Relaxed structures from a DFT study of interstitial Be at the threading screw (c-type) dislocation in AlN (P63mc)

They can include metastable forms and reference structures, such as a clean host or a free molecule. Learned potentials proposed many of the starting structures, and made any amorphous part.

The defect in the dipole's cell (Al336BeN336, charge +1, net moment 1 μB), relaxed in r2SCAN:
673
Lattice="17.0646 -18.8737 2.4891 20.2065 18.8737 -2.4891 0 0 9.9566" pbc="T T T"
N 26.643 11.683 -1.425
N 15.842 14.347 -1.366
N 17.375 11.68 -1.344
N 20.454 11.703 -1.219
N 23.548 11.703 -1.245
N 18.902 14.418 -1.136
N 22.003 14.412 -1.077
Al 14.23 9.885 -1.015
Al 26.668 9.885 -0.874
Al 15.794 7.223 -0.814
Al 17.346 9.89 -0.768
Al 15.797 12.552 -0.847
N 20.438 17.12 -0.85
Al 25.094 7.215 -0.728
Al 20.443 9.9 -0.656
Al 23.551 9.903 -0.69
Al 25.117 12.584 -0.687
Al 18.887 7.199 -0.635
Al 21.988 7.209 -0.604
Al 18.894 12.597 -0.645
Al 22.003 12.595 -0.591
Al 17.331 15.291 -0.57
Al 17.333 4.507 -0.537
Al 23.529 4.524 -0.474
Al 20.429 4.509 -0.436
Al 20.449 15.288 -0.431
Al 18.883 1.813 -0.199
Al 21.968 1.817 -0.167
Al 25.038 1.836 -0.231
N 4.92 4.517 -0.125
Al 1.811 0.888 0.047
Al 17.314 -0.879 0.119
Al 20.435 -0.879 0.125
Al 4.903 0.888 0.065
Al 32.825 0.866 0.081
Al 35.977 0.876 0.066
N 32.81 4.471 0.144
N 7.982 4.624 0.091
Al 14.121 -0.923 0.209
Al 23.551 -0.874 0.195
Al 7.941 0.931 0.238
N 9.333 2.082 0.168
N 28.237 -1.914 0.404
Al 26.666 -0.918 0.445
N 9.598 7.215 0.41
Al 15.771 -3.579 0.505
Al 6.457 3.601 0.467
N 11.069 -4.505 0.596
Al 25.091 -3.58 0.615
N 11.157 4.51 0.592
N 11.153 9.898 0.564
N 29.784 -4.525 0.71
Al 11.059 1.499 0.673
N 29.697 4.434 0.67
Al 12.669 -3.532 0.825
Al 31.318 3.473 0.827
Al 7.979 6.355 0.809
N 12.706 7.207 0.77
Al 26.623 -6.307 0.939
Al 9.447 3.777 0.879
N 28.188 7.172 0.885
N 14.258 9.895 0.886
N 7.978 -4.487 1.044
Al 28.147 -3.676 1.04
N 12.868 1.963 1.044
N 26.634 9.872 1.025
N 15.812 12.594 1.05
N 31.357 -1.909 1.078
N 14.275 4.555 1.109
N 15.811 7.21 1.086
N 17.358 9.9 1.13
Al 11.132 -6.287 1.173
N 9.563 -1.738 1.209
N 26.604 4.489 1.179
Al 11.115 6.307 1.175
N 25.071 7.195 1.168
N 20.443 9.903 1.244
N 23.536 9.903 1.21
N 25.092 12.597 1.215
Al 9.572 -8.992 1.312
Al 29.741 -6.314 1.297
N 4.9 -4.472 1.328
Be 29.772 -1.618 1.286
Al 29.782 6.253 1.263
N 18.891 7.187 1.264
N 21.98 7.195 1.297
Al 12.671 8.997 1.33
N 18.903 12.615 1.254
N 21.996 12.609 1.308
N 17.353 15.327 1.326
N 17.335 4.475 1.362
N 23.517 4.493 1.428
Al 8.017 -6.299 1.543
Al 9.566 -3.618 1.5
N 6.429 -1.772 1.51
N 34.371 -1.725 1.536
N 28.076 1.741 1.502
N 20.426 4.481 1.465
Al 28.223 8.976 1.463
Al 14.231 11.68 1.475
N 20.453 15.312 1.468
Al 31.324 -3.679 1.581
N 3.346 -1.763 1.637
N 15.76 1.748 1.598
Al 12.698 3.681 1.566
Al 14.23 6.344 1.586
Al 15.786 9.004 1.626
N 18.866 1.772 1.701
N 21.957 1.781 1.734
N 25.003 1.798 1.67
Al 28.18 3.652 1.699
Al 26.647 6.317 1.665
Al 25.097 8.996 1.724
Al 17.343 11.688 1.735
Al 26.653 11.653 1.657
Al 15.789 14.372 1.707
Al 17.326 6.299 1.826
Al 18.888 8.994 1.802
Al 21.991 9.003 1.84
Al 23.551 11.693 1.833
Al 6.469 -3.606 1.9
N 1.801 0.932 1.946
Al 15.762 3.607 1.931
Al 20.43 6.302 1.933
Al 23.534 6.314 1.89
Al 20.443 11.696 1.857
Al 18.888 14.393 1.938
Al 3.357 -3.594 2.05
N 17.307 -0.93 2.014
N 20.436 -0.919 2.026
N 4.904 0.935 1.97
N 35.944 0.942 1.958
N 32.699 1.045 2.02
Al 25.069 3.637 2.033
Al 22.001 14.387 2
N 14.097 -0.978 2.13
N 23.559 -0.915 2.1
Al 32.77 -0.888 2.132
N 7.944 0.942 2.101
Al 18.867 3.605 2.102
Al 21.969 3.614 2.134
Al 7.886 -0.886 2.208
Al 10.678 -0.726 2.193
Al 14.126 0.946 2.201
Al 20.447 17.075 2.228
N 18.875 -14.367 2.298
N 18.879 -3.606 2.287
N 21.999 -3.6 2.329
Al 1.795 -0.902 2.334
Al 4.894 -0.906 2.311
N 26.659 -0.909 2.32
Al 35.943 -0.9 2.308
N 15.747 -14.37 2.367
N 15.756 -3.618 2.401
Al 29.143 0.566 2.417
Al 17.303 0.911 2.36
Al 20.407 0.915 2.414
Al 23.48 0.926 2.442
Al 26.438 0.924 2.406
N 10.968 0.991 2.429
N 6.475 3.627 2.373
N 17.318 -11.682 2.491
N 20.432 -11.668 2.474
N 18.879 -8.981 2.52
N 17.322 -6.296 2.5
N 20.437 -6.284 2.463
N 25.115 -3.596 2.517
N 23.528 -11.633 2.606
N 15.767 -9.002 2.622
N 21.987 -8.963 2.566
N 23.554 -6.282 2.579
Al 3.359 1.789 2.642
N 14.196 -11.685 2.662
N 14.209 -6.342 2.69
N 12.64 -3.685 2.73
Al 15.742 -1.768 2.743
Al 18.872 -1.778 2.696
Al 21.988 -1.774 2.739
Al 34.395 1.793 2.684
N 9.552 3.699 2.738
N 31.281 3.686 2.733
N 8.025 6.333 2.709
Al 17.325 -15.288 2.826
Al 20.428 -15.288 2.828
N 25.105 -8.976 2.757
N 26.658 -6.299 2.84
N 29.73 -1.077 2.809
Al 6.437 1.79 2.757
N 12.638 -9.001 2.872
Al 20.434 -4.47 2.947
N 28.201 -3.657 2.937
Al 25.093 -1.768 2.905
Al 14.223 -15.299 2.967
Al 18.882 -12.589 3.011
N 11.066 -11.699 2.971
Al 17.331 -4.476 2.982
Al 9.492 1.852 3.035
Al 4.912 4.493 2.95
Al 15.78 -12.592 3.1
Al 21.975 -12.578 3.071
Al 17.338 -9.893 3.133
Al 20.432 -9.878 3.109
Al 18.886 -7.178 3.081
Al 21.981 -7.166 3.125
N 11.084 -6.307 3.073
Al 23.537 -4.469 3.061
N 11.155 6.282 3.075
Al 23.519 -9.859 3.235
N 9.533 -8.999 3.21
Al 15.793 -7.204 3.192
N 29.779 -6.291 3.197
Al 14.244 -4.541 3.18
Al 7.978 4.527 3.222
Al 32.898 4.543 3.183
N 29.732 6.296 3.166
N 12.705 8.977 3.23
Al 12.668 -12.598 3.337
Al 14.231 -9.893 3.307
Al 25.076 -7.184 3.315
Al 12.73 -1.961 3.319
Al 28.183 -1.862 3.344
Al 31.363 1.967 3.306
N 7.958 -6.333 3.443
Al 26.61 -4.509 3.362
N 9.426 -3.727 3.37
N 28.19 8.987 3.364
N 14.265 11.672 3.373
Al 26.632 -9.873 3.492
Al 12.679 -7.206 3.469
N 31.33 -3.576 3.475
N 12.666 3.522 3.464
N 28.049 3.764 3.54
N 14.245 6.274 3.48
Al 9.564 7.197 3.481
N 15.807 8.977 3.524
Al 11.121 -9.906 3.608
Al 28.186 -7.189 3.619
N 26.593 6.349 3.562
N 25.074 9.006 3.623
Al 11.12 9.888 3.644
N 17.371 11.675 3.631
N 26.634 11.671 3.559
N 15.847 14.356 3.595
Al 11.102 -4.515 3.66
Al 11.071 4.499 3.689
N 17.343 6.27 3.725
N 18.903 8.978 3.701
N 21.991 8.994 3.74
N 23.546 11.707 3.733
Al 9.568 -7.212 3.828
Al 29.737 -4.517 3.797
N 6.43 -3.576 3.809
N 10.968 -1.379 3.793
N 15.781 3.563 3.821
Al 29.744 4.527 3.753
N 20.437 6.279 3.832
N 23.523 6.293 3.791
N 20.455 11.697 3.758
N 18.914 14.4 3.839
N 3.341 -3.568 3.949
N 29.601 1.442 3.855
N 25.055 3.601 3.936
Al 12.659 7.192 3.86
N 22.009 14.41 3.902
N 32.833 -0.799 4.034
N 18.878 3.576 4
N 21.971 3.582 4.033
Al 28.212 7.209 3.955
Al 14.225 9.88 3.965
N 7.909 -0.868 4.056
N 14.119 0.865 4.116
Al 26.659 9.883 4.107
Al 15.796 12.558 4.124
N 20.466 17.109 4.129
Al 7.968 -4.594 4.159
Al 9.29 -2.057 4.195
Al 31.223 -1.798 4.155
N 1.798 -0.872 4.233
N 4.885 -0.873 4.21
N 35.961 -0.865 4.204
Al 14.191 4.487 4.162
Al 15.77 7.191 4.164
Al 17.338 9.882 4.208
N 17.304 0.877 4.253
N 20.419 0.885 4.311
N 23.508 0.891 4.339
N 26.53 0.907 4.253
Al 12.449 1.765 4.274
Al 26.581 4.627 4.293
Al 18.876 7.193 4.341
Al 25.075 7.238 4.253
Al 20.439 9.897 4.322
Al 23.544 9.91 4.289
Al 18.896 12.585 4.333
Al 25.116 12.588 4.292
Al 4.901 -4.499 4.406
Al 27.915 2.09 4.356
Al 17.303 4.496 4.438
Al 21.979 7.209 4.376
Al 22.002 12.595 4.388
Al 17.349 15.266 4.408
N 3.397 1.818 4.541
Al 20.416 4.507 4.542
Al 23.514 4.525 4.506
Al 20.456 15.281 4.548
Al 6.435 -1.806 4.645
N 15.81 -1.823 4.639
N 18.904 -1.805 4.596
N 22.027 -1.797 4.641
Al 34.369 -1.788 4.596
Al 15.699 1.803 4.616
N 34.504 1.855 4.566
N 20.431 -15.254 4.728
N 17.316 -15.249 4.724
Al 3.349 -1.803 4.722
N 6.529 1.814 4.658
N 20.455 -4.486 4.848
N 25.184 -1.787 4.807
Al 18.849 1.811 4.772
Al 21.956 1.821 4.819
Al 25.033 1.846 4.794
N 14.198 -15.232 4.858
N 18.883 -12.568 4.91
N 17.34 -4.501 4.882
N 9.712 1.859 4.893
N 4.949 4.509 4.853
N 15.767 -12.564 4.999
N 21.991 -12.561 4.972
N 17.336 -9.887 5.033
N 20.444 -9.872 5.01
N 18.894 -7.185 4.982
N 22.006 -7.172 5.026
N 23.581 -4.48 4.964
Al 1.841 0.891 5.022
Al 36.033 0.897 5.022
Al 17.319 -17.081 5.122
N 23.549 -9.862 5.135
N 15.794 -7.222 5.091
N 14.271 -4.614 5.076
Al 17.349 -0.881 5.087
Al 20.448 -0.878 5.104
Al 4.947 0.885 5.054
Al 33.032 0.929 5.149
N 31.66 2.151 5.13
N 8.064 4.521 5.113
N 32.945 4.665 5.076
N 12.651 -12.531 5.223
N 14.214 -9.873 5.204
N 25.118 -7.182 5.214
N 12.914 -2.075 5.154
Al 14.306 -0.927 5.234
Al 23.566 -0.869 5.181
Al 8.138 0.925 5.166
N 26.694 -4.487 5.258
N 28.415 -1.752 5.27
Al 18.882 -14.387 5.376
N 26.666 -9.881 5.391
N 12.651 -7.207 5.372
Al 18.894 -3.573 5.366
Al 21.999 -3.568 5.408
Al 26.723 -0.861 5.392
N 9.611 7.202 5.379
Al 15.782 -14.385 5.451
N 11.091 -9.892 5.509
N 28.226 -7.196 5.518
Al 20.441 -6.268 5.542
Al 15.795 -3.594 5.467
Al 6.484 3.584 5.462
N 11.154 9.887 5.542
Al 17.34 -11.688 5.569
Al 20.433 -11.679 5.552
Al 18.89 -8.978 5.597
Al 21.982 -8.965 5.646
Al 17.345 -6.281 5.574
N 11.09 -4.504 5.56
Al 25.105 -3.563 5.607
Al 11.183 -1.501 5.649
Al 29.927 1.604 5.63
N 11.18 4.504 5.583
N 29.735 4.506 5.644
Al 14.24 -11.669 5.731
Al 23.517 -11.661 5.694
Al 15.801 -8.998 5.701
N 9.538 -7.203 5.729
Al 23.543 -6.266 5.659
N 29.797 -4.515 5.688
Al 25.084 -8.976 5.836
Al 14.27 -6.348 5.782
Al 9.583 3.529 5.802
Al 31.481 3.853 5.841
Al 8.021 6.298 5.78
N 12.703 7.193 5.756
Al 12.68 -8.995 5.949
Al 26.642 -6.283 5.917
Al 12.8 -3.773 5.86
N 28.184 7.204 5.858
N 14.258 9.881 5.863
Al 28.212 -3.572 5.991
N 9.374 -1.961 6.008
N 14.263 4.486 6.044
N 26.642 9.901 6.008
N 15.832 12.554 6.022
Al 11.126 -11.68 6.056
Al 11.13 -6.303 6.137
N 7.966 -4.551 6.064
N 31.392 -1.847 6.058
N 15.805 7.189 6.059
N 17.362 9.882 6.106
N 12.68 1.734 6.212
N 28.115 1.935 6.183
N 26.597 4.555 6.19
Al 11.113 6.285 6.165
Al 29.776 6.305 6.246
N 18.894 7.183 6.242
N 25.07 7.218 6.153
N 20.446 9.901 6.223
N 23.537 9.912 6.189
N 18.91 12.604 6.234
N 25.102 12.611 6.191
Al 9.574 -8.992 6.286
Al 29.74 -6.304 6.28
N 4.901 -4.466 6.306
N 17.337 4.478 6.34
N 21.983 7.195 6.276
Al 12.672 8.986 6.309
N 22.002 12.612 6.288
N 17.369 15.301 6.313
N 20.434 4.479 6.443
N 23.526 4.488 6.405
Al 28.226 9 6.444
Al 14.237 11.667 6.448
N 20.462 15.31 6.447
Al 8.011 -6.339 6.545
Al 9.544 -3.68 6.529
Al 31.327 -3.654 6.525
N 34.431 -1.777 6.497
N 6.479 -1.744 6.542
N 15.812 1.776 6.52
Al 12.677 3.617 6.498
Al 14.225 6.299 6.539
N 3.369 -1.762 6.623
Al 29.874 -1.007 6.57
Al 15.784 8.988 6.599
Al 26.674 11.691 6.636
N 18.89 1.775 6.672
N 21.993 1.779 6.717
N 25.109 1.778 6.684
Al 28.165 3.678 6.653
Al 26.646 6.356 6.662
Al 25.101 9.017 6.706
Al 17.355 11.665 6.712
Al 15.823 14.312 6.689
Al 17.328 6.298 6.804
Al 18.893 8.987 6.78
Al 21.996 9.003 6.818
Al 20.451 11.693 6.836
Al 23.56 11.702 6.811
Al 6.476 -3.601 6.879
N 1.852 0.93 6.923
N 4.958 0.936 6.949
N 36.065 0.934 6.923
Al 15.769 3.61 6.908
Al 20.435 6.3 6.911
Al 23.54 6.314 6.866
Al 18.902 14.383 6.919
N 17.361 -17.046 7.016
Al 3.363 -3.592 7.032
N 17.351 -0.928 6.993
N 20.46 -0.918 7.005
N 33.14 0.895 6.994
Al 25.087 3.634 7.011
Al 22.013 14.39 6.979
N 14.301 -0.943 7.101
N 23.587 -0.918 7.077
Al 32.89 -0.93 7.135
N 30.342 0.738 7.09
N 8.16 0.981 7.086
Al 18.876 3.606 7.076
Al 21.981 3.612 7.116
Al 8.111 -0.942 7.154
Al 11.576 0.707 7.189
Al 14.36 0.884 7.212
Al 20.455 17.076 7.203
N 18.896 -14.364 7.277
N 18.894 -3.605 7.266
N 22.009 -3.599 7.307
Al 1.818 -0.903 7.312
Al 4.934 -0.904 7.294
N 26.759 -0.918 7.287
Al 35.978 -0.906 7.273
Al 17.345 0.913 7.334
Al 26.719 0.985 7.349
N 15.788 -14.349 7.35
N 20.445 -6.286 7.442
N 15.778 -3.62 7.373
N 11.268 -1.01 7.418
Al 20.435 0.916 7.389
Al 23.544 0.923 7.412
N 6.5 3.624 7.358
N 17.336 -11.672 7.469
N 20.447 -11.671 7.453
N 18.888 -8.98 7.498
N 21.998 -8.972 7.546
N 17.334 -6.295 7.476
N 25.125 -3.588 7.502
N 23.553 -11.664 7.59
N 14.236 -11.625 7.632
N 15.783 -8.982 7.601
N 23.559 -6.281 7.559
Al 3.397 1.789 7.618
N 25.109 -8.985 7.734
N 14.226 -6.326 7.683
N 12.696 -3.701 7.72
Al 18.899 -1.777 7.679
Al 22.009 -1.771 7.718
Al 6.515 1.773 7.693
Al 34.573 1.784 7.701
Al 31.682 1.864 7.673
N 9.611 3.684 7.707
N 31.364 3.693 7.697
N 8.039 6.344 7.671
Al 17.35 -15.284 7.806
Al 20.448 -15.288 7.805
N 26.66 -6.314 7.811
Al 15.813 -1.785 7.764
Al 14.255 -15.262 7.926
N 12.646 -8.982 7.851
Al 20.444 -4.471 7.926
N 28.216 -3.67 7.883
Al 25.143 -1.742 7.863
Al 4.927 4.487 7.933
Al 18.894 -12.587 7.989
N 11.085 -11.666 7.964
N 11.088 -6.28 8.039
Al 17.345 -4.479 7.957
Al 23.545 -4.465 8.04
Al 12.756 -1.855 8.029
Al 15.796 -12.573 8.072
Al 21.989 -12.587 8.053
Al 17.347 -9.886 8.113
Al 20.44 -9.881 8.087
Al 18.893 -7.178 8.06
Al 21.988 -7.171 8.102
N 29.73 6.248 8.147
N 11.16 6.305 8.066
Al 23.53 -9.879 8.212
N 9.536 -8.972 8.188
Al 15.806 -7.193 8.179
N 29.777 -6.311 8.178
Al 14.273 -4.523 8.207
Al 8.008 4.542 8.152
Al 32.935 4.524 8.211
N 12.709 8.99 8.208
Al 12.729 -12.497 8.33
Al 14.249 -9.858 8.288
Al 25.078 -7.192 8.29
Al 26.619 -4.522 8.313
Al 9.525 1.962 8.292
N 28.194 8.972 8.344
N 14.268 11.673 8.348
Al 12.684 -7.189 8.443
N 7.997 -6.272 8.44
N 31.393 -3.701 8.416
N 9.576 -3.526 8.427
N 29.852 -1.3 8.413
N 12.819 3.724 8.367
N 14.286 6.33 8.44
Al 26.633 -9.887 8.468
Al 28.178 -1.945 8.485
Al 9.566 7.202 8.465
N 15.819 8.996 8.499
Al 11.125 -9.877 8.59
Al 28.184 -7.2 8.599
N 28.131 3.543 8.558
N 26.625 6.298 8.556
N 25.086 8.995 8.603
Al 11.119 9.887 8.622
Al 11.173 -4.497 8.659
Al 11.144 4.516 8.65
Al 29.795 4.457 8.73
N 17.356 6.28 8.706
N 18.909 8.982 8.681
N 21.995 8.994 8.718
Al 9.584 -7.187 8.82
Al 29.755 -4.534 8.761
N 6.459 -3.559 8.77
Al 30.004 0.475 8.849
N 11.283 1.366 8.782
N 15.812 3.576 8.818
N 20.445 6.281 8.81
N 23.531 6.289 8.764
Al 12.676 7.208 8.826
N 3.357 -3.566 8.931
N 25.06 3.591 8.904
Al 28.227 7.188 8.945
N 32.858 -0.9 9.018
N 18.896 3.576 8.976
N 21.982 3.582 9.014
Al 8.047 -4.484 9.119
N 8.119 -0.862 9.068
N 14.341 0.864 9.059
Al 31.372 -2.009 9.206
Al 9.784 -1.763 9.224
N 1.81 -0.874 9.212
N 4.935 -0.871 9.188
N 35.965 -0.872 9.176
N 17.359 0.878 9.233
Al 12.957 2.054 9.189
Al 26.633 4.54 9.249
Al 14.272 4.595 9.162
N 20.435 0.882 9.287
N 23.512 0.879 9.304
N 26.571 0.885 9.267
Al 4.929 -4.485 9.382
N 3.36 1.818 9.517
Al 6.536 -1.798 9.563
N 18.879 -1.804 9.58
N 22.011 -1.801 9.62
Al 34.395 -1.806 9.586
N 31.233 1.703 9.6
N 6.445 1.831 9.588
N 34.398 1.805 9.601
Al 28.016 1.917 9.595
N 17.341 -15.25 9.709
N 20.45 -15.253 9.706
Al 3.377 -1.799 9.692
N 15.736 -1.809 9.666
Al 15.806 1.809 9.659
N 14.23 -15.25 9.836
N 20.443 -4.486 9.827
N 25.151 -1.803 9.771
N 18.887 -12.564 9.889
N 17.317 -4.493 9.861
N 23.565 -4.487 9.942
N 12.555 -1.86 9.886
N 15.772 -12.559 9.974
N 21.997 -12.565 9.953
N 17.329 -9.877 10.013
N 20.441 -9.871 9.988
N 18.883 -7.18 9.961
N 21.998 -7.174 10.003
Al 17.38 -17.084 10.105
N 23.546 -9.865 10.11
N 15.77 -7.193 10.077
N 14.194 -4.518 10.098
N 12.67 -12.545 10.231
N 14.211 -9.87 10.188
N 25.104 -7.196 10.19
N 26.658 -4.538 10.216
N 12.636 -7.2 10.342
Al 18.88 -3.573 10.344
Al 15.799 -14.378 10.422
Al 18.897 -14.383 10.355
N 26.664 -9.88 10.369
Al 21.988 -3.571 10.385
Al 17.342 -11.682 10.547
Al 20.436 -11.678 10.531
N 11.087 -9.898 10.488
N 28.219 -7.201 10.5
Al 20.434 -6.267 10.519
Al 18.886 -8.975 10.576
Al 21.98 -8.966 10.622
Al 17.334 -6.274 10.557
Al 23.535 -6.272 10.635
Al 14.25 -11.667 10.723
Al 23.524 -11.663 10.663
Al 15.791 -8.981 10.682
N 9.541 -7.198 10.717
Al 25.078 -8.982 10.813
Al 14.229 -6.296 10.755
Al 12.675 -8.989 10.929
Al 11.122 -11.694 11.032
N 17.314 -17.058 12.007
